Simulation summary

amorphous In-Ga-Zn oxide (In:Ga:Zn = 2:3:1), Ga atom (bonded to 4 O; 3.98 Å from the defect) at an O vacancy (charge 0; the missing O was bonded to 2 In and 2 Ga; nearest metals Ga at 1.6 Å, In at 2.0 Å, In at 2.2 Å, Ga at 2.2 Å and Zn at 3.5 Å) by DFT-r2SCAN (remark: such values missed their lab check; a learned potential made the glass) → nuclear quadrupole coupling constant C_Q of ⁷¹Ga 19.5 MHz, quadrupolar asymmetry parameter ηQ 0.52
zinc-blende ZnS, vacancy on the Zn sublattice, net spin 1 μB at charge -1 and 0 μB at charge -2 by HISS (remark: one charge is never the lowest (negative U); such values missed their lab check) → vertical emission energy for radiative electron capture at charge state -1 2.21 eV, vertical optical transition energy for electron ionization at q = -2 3.23 eV, vertical PL energy, valence band hole captured by the defect at q = -2 0.70 eV, vertical photoionisation energy for hole release from charge state -1 1.71 eV
transition state of oxygen in-diffusion at the (101̄0) surface of ruthenium, the most weakly bound atom of an adsorbed layer of 10.1 O atoms/nm² (7 per cell), with the others left on the surface, between its most stable site up to 2.15 Å deep and that 2.15 to 4.3 Å deep by rev-vdW-DF2 (remark: the saddle leads to a state with another adatom moved) → maximum displacement of a substrate atom due to all O atoms in the supercell 0.65 Å, substrate distortion energy E_dist per cell from all oxygen atoms combined 3.62 eV
reaction Ta(NH3)Cp(CO)2* → Ta(NH2)Cp(CO)2* + H* on N-terminated ε-TaN(10-11) by harmonic transition-state theory on r2SCAN+rVV10//rev-vdW-DF2 (remark: the same calculation in rev-vdW-DF2 missed its lab check on barriers) → log10(k_rev/s⁻¹) at 300 °C, per site at unit coverages -5.8
(011̄2) surface of α-AlF₃ at its pentacoordinate site, ligand transfer F* + HBr → Br* + HF, which hands Br to a top Al atom (originally bonded to 5 F), 1.92 nm² cell by r2SCAN+rVV10 → zero-point correction to the adsorption energy before reaction 0.04 eV
HCOOH* fragmentation step giving HCO* + OH* on an Rh(100) slab by optB88-vdW//rev-vdW-DF2 (remark: the same calculation in rev-vdW-DF2 missed its lab check) → forward barrier Ea,fwd, referenced to the adsorbed reactant 0.30 eV, apparent activation barrier, referenced to the gas-phase reactant -0.53 eV
In-Ga-Zn oxide (amorphous, 1:3:6 metal atomic ratio), Ga atom (bonded to 4 O; 3.04 Å from the defect) at an O vacancy holding one H (charge +1; as H on metal; the missing O was bonded to 1 Ga and 3 Zn; nearest metals Zn at 1.6 Å, Ga at 2.3 Å, Zn at 2.5 Å, Ga at 3.0 Å and Zn at 3.2 Å) by DFT-r2SCAN (remark: such values missed their lab check; a learned potential made the glass) → nuclear quadrupole coupling constant C_Q of ⁷¹Ga -15.2 MHz, quadrupolar asymmetry parameter ηQ 0.78
gaseous MoEtCl4, name: tetrachloro(ethyl)molybdenum by binary-encounter-Bethe (BEB) theory on G0W0 levels//ωB97X-D3(BJ) (remark: not checked against measurements) → total EI cross section (70 eV) 25.0 Å², total EI cross section (100 eV) 24.0 Å², total EI cross section (200 eV) 18.6 Å², total EI cross section (500 eV) 10.7 Å², total EI cross section (1000 eV) 6.44 Å²
inward F transport at the δ-Ni₂Si(100) surface terminated by Ni, axes b < a < c, the most weakly bound atom of an adsorbed layer of 9.6 F atoms/nm² (5 per cell), with the others left on the surface, from its most stable site on the surface to that up to 2.15 Å deep by r2SCAN+rVV10 on rescaled rev-vdW-DF2 geometries (remark: not checked against measurements; the layer reconstructs the surface, and other reconstructions may be lower; metastable, as a structure with another adatom moved lies lower; the saddle leads to a state with another adatom moved) → overall activation barrier Ea (not ZPE-corrected) 2.90 eV
a shorted capacitor of polar (Pca21) Hf0.5Zr0.5O2 (001) on Ti-ended TiN(111) and under Ta-ended TaN(111), 8 cation planes thick, ordered alloy, rock-salt TiN and rock-salt TaN strained to fit the film, abrupt single-domain model, polarization counted from cubic fluorite by RPBE on r2SCAN+rVV10 geometries (remark: not checked against measurements; an electrode reconstructed; such voltages were far off in lab checks, mostly with the wrong sign) → built-in potential Vbi (n-type Schottky barrier at the top electrode minus that at the bottom, at D = 0) 0.66 V
P42/nmc-phase Hf₀.₂₅Zr₀.₇₅O₂ whose cation sites are 6.25% Gd and whose O sites are 1.56% vacant, the vacancies compensating the dopant, stress-free, one quasi-random Zr23Hf7Gd2O63 cell by DFT-HSE06 (remark: the same calculation in r2SCAN+rVV10 missed its lab check) → mean static dielectric constant at fixed strain 39.3, smallest principal component of the clamped static dielectric tensor 21.4, ε2^S (static, ε1^S ≤ ε2^S ≤ ε3^S, principal values) 45.0, largest principal static dielectric constant at fixed strain 51.6
(010)-oriented 180° domain boundary in polar orthorhombic Zr₀.₉₂₉Ti₀.₀₇₁O₂, space group Pca2_1, with the tetragonal pattern reversed and the polar layers in register, which is locally Pbca, one random arrangement of 168 sites by HSE06 on r2SCAN+rVV10 geometries (remark: not checked against measurements) → domain wall formation energy (DWE) 8 mJ/m²
polar o-Hf₀.₅Zr₀.₅O₂ co-doped on the cation sublattice with Ge (3.12%) and Ce (3.12%), stress-free, one quasi-random Hf15Zr15GeCeO64 cell by r2SCAN+rVV10 (remark: not checked against measurements) → tr(ε∞)/3 4.95
SiCl₄(ads) on (Co,Si)-terminated CoSi(100) (Si precoverage = 13.7 atoms/nm²), 1.17 nm² cell by rev-vdW-DF2 → q_ads (Bader) -0.05 e, ΔWF on adsorption -0.07 eV, highest harmonic wavenumber of the adsorbate 590 cm^-1
Br-substituted cubic ZnS (F-43m) ([Br] = 8.0×10²⁰ cm⁻³, 3.12% of S sites), periodic array of neutral dopants, at the undoped r2SCAN lattice, no spin-orbit coupling by TASK on r2SCAN geometries (remark: the same calculation in HSE06 missed its lab check) → calculated shift in band-gap energy when the undoped host is given as many electrons, balanced by a uniform positive background charge -0.052 eV
alpha-Al₂O₃ in R3̄c, Mo at an interstitial site, net spin 1 μB at charge +1 and 0 μB at charge 0 by DD-r2SCAN (remark: such values missed their lab check) → 0 K emission peak width (FWHM) for capture of a CBM electron by the +1 charge state 0.75 eV, emission linewidth at 0 K for hole capture by the 0 charge state 0.76 eV
4H-SiC in P63mc, Mg on Si's site next to P on C's site, 4H polytype, charge +1, spin 1, on the quasi-cubic site of C and the quasi-cubic site of Si, about Cs symmetry, nucleus: Mg with 4 C at 2.02 to 2.44 Å and 1 P at 2.36 Å, part of the defect, 2.11 Å from the atom with the most spin by DFT-HSE06 → ²⁵Mg quadrupolar coupling constant CQ -13.5 MHz, electric field gradient asymmetry parameter 0.11, atomic spin population (Voronoi partitioning) 0.102 electrons, net s-electron spin within the atom's projector augmented-wave sphere 0.003 electrons, p-projected spin magnetization within the atom's PAW sphere 0.028 electrons, Nd↑ − Nd↓ in the atom's PAW sphere 0.014 electrons
CH₃NH₂* dissociating to CH₃* + NH₂* on Al/Cu-terminated θ-CuAl₂ (101) by RPBE//rev-vdW-DF2 → forward barrier Ea,fwd, referenced to the adsorbed reactant 1.84 eV, apparent activation barrier, referenced to the gas-phase reactant 1.28 eV
α-NbO2 in I41/a, interstitial Na by DFT-HSE06 (remark: a lower state may be missing; this method missed its lab check) → q_max (stable charge states) 1 e, q_min (lowest stable charge state) 0.00 e
As vacancy with added NH near the interface of Al2O3 on As-terminated In0.5Ga0.5As(001), 1.1 Å into the In0.5Ga0.5As from interface 1, the upper As-terminated (001) face of In0.5Ga0.5As against Al2O3 by HISS (remark: one site in one model; one charge is only metastable; includes a wider rearrangement of the stack; the same calculation in HSE06 missed its lab check) → (+1/0) charge transition level above the VBM of In₀.₅Ga₀.₅As 1.53 eV, (+1/-1) charge transition level above the VBM of In₀.₅Ga₀.₅As 1.07 eV
elementary step N₂H₄* → NH₂NH* + H* on CO-covered Mo(321) with 9.0 preadsorbed CO per nm², 1.11 nm² cell by rev-vdW-DF2 (remark: this method missed its lab check on clean surfaces' barriers; the layer has a lower arrangement that the search missed; counts from the reactant's rearranged layer; the search may have missed a lower arrangement of the layer; any barrier to entering the layer is left out) → apparent activation barrier, referenced to the gas-phase reactant -1.15 eV
anatase TiO2 (I41/amd) with Ta on 3.12% of the Ti sites (9.1×10²⁰ cm⁻³), periodic array of neutral dopants, at the undoped r2SCAN lattice, no spin-orbit coupling by TASK on r2SCAN geometries (remark: the same calculation in HSE06 missed its lab check) → electron optical mass parallel to c for the rigid-band host at equal carrier concentration 6.26 m_0, in-plane (⊥ c) electron optical mass for the rigid-band host at equal carrier concentration 0.638 m_0
ZnSe, substitutional Al impurity at the Zn site, charge +1, no free-carrier scattering, 1e20 defects/cm³ by HSE06 (partly with r2SCAN force constants) + T-matrix and Boltzmann transport (remark: the same calculation in r2SCAN missed its lab check on dopants that give free carriers; the defect's scattering is probably a little low) → lattice thermal conductivity reduction at room temperature 13 %, thermal resistivity increment ΔW (300 K) 8.8 m K/kW
monoclinic Ga₂O₃, Hf–Ca complex (Hf_Ga–Ca_Ga), charge +1, spin 1/2, on the Ga site with 6 O at a mean 2.00 Å and the Ga site with 6 O at a mean 2.00 Å, about C1 symmetry, nucleus: O with 2 Ga at 1.91 to 2.07 Å and 1 Ca at 2.29 Å, with the most spin by DFT-HSE06 → p-projected spin magnetization within the atom's PAW sphere 0.673 electrons
ZrO₂ (orthorhombic, Pca21, polar) with 1.56% of the anions replaced by N and 1.56% by Cl, stress-free, Zr32O62NCl cell, uniform polarization reversal with the polar and spacer layers swapping roles by r2SCAN+rVV10 (remark: not checked against measurements) → total energy change on polarization reversal with the dopant configuration frozen 38.8 meV per formula unit, spontaneous polarization Ps (half the switched charge along c) 49.2 μC cm⁻²
Bi at the Σ5 (001) twist grain boundary in fcc Cu, one solute atom per 0.64 nm² by DFT-PBEsol (remark: only its sign in r2SCAN was checked against measurements) → solute-induced change in the work of separation per solute atom in the Rice-Wang model, lowest-energy site on either fracture surface (negative = embrittling) -1.69 eV
the reaction CCCHO* → CHCC* + O* on Ir(100) by RPBE//rev-vdW-DF2 (remark: not checked against measurements) → ΔEr (each adsorbed species calculated separately) 0.37 eV
CH₂CHCHCH adsorbed on the Al-terminated Ni₂Al₃(101̄1) surface by optB88-vdW//rev-vdW-DF2 (remark: the same calculation in rev-vdW-DF2 missed its lab check) → formation energy with CH₄(g) and H₂(g) as reference states 2.96 eV
P21/c monoclinic phase of Hf₀.₅Zr₀.₅O₂ with Tm dopants at 6.25% of cation sites and charge-neutralizing O vacancies at 1.56% of sites, stress-free, one quasi-random Hf15Zr15Tm2O63 cell by HSE06 on r2SCAN+rVV10 geometries (remark: not checked against measurements; 4f levels left out) → energy of the highest filled state with respect to the polar Pca2_1 phase's, with the anions as the alignment reference 0.04 eV, anion-aligned conduction band edge, with the polar Pca21 phase's conduction band edge as zero 0.34 eV
InAl3P4 in P-43m, Mo on Al's site, an ordered alloy by DFT-r2SCAN → Bader charge on Mo for defect charge state q = +2 1.15 e, Bader charge on Mo for defect charge state q = +1 1.10 e
rhombohedral BaTiO₃ in R3m, Co at an interstitial site by DD-RSH-CAM (remark: a lower state may be missing; this method missed its lab check on levels) → 300 K emission peak width (FWHM) for capture of a CBM electron by the +3 charge state 0.83 eV
MgZnSe₂ in P4̄m2, substitutional Pd impurity at the Zn site, an ordered alloy by r2SCAN+rVV10 (remark: the spin is unsure) → m_loc(Pd), q = -1, PAW-sphere projection 0.58 μB